At the LDA level, Al$_{3}$As$_{3}$Mn$_{6}$Ti [#187] shows a net spin moment of 0.83 μ_B/atom.